vdW-DF-cx predicts that Rh substituting for Ir in IrSn2 (Fm-3m) (1 in 8) has a density of states within about 0.4 eV of the Fermi energy of 0.445 states/eV per atom.
DFT (r2SCAN) gives tetragonal ClSbSr₄Te₂ (100) (#139) (6.5-Å-thick slab) a γ_surf of 0.33 J m-2.
hybrid DFT (HSE06) predicts that CGaTi₂ MAX phase (#194) has a density of states within about 0.4 eV of the Fermi energy of 0.260 states/eV per atom.
DFT (r2SCAN) predicts that trigonal CoNi₂Pd (112̄0) (#156) (5.1-Å-thick slab) has a work function φ of 4.41 eV.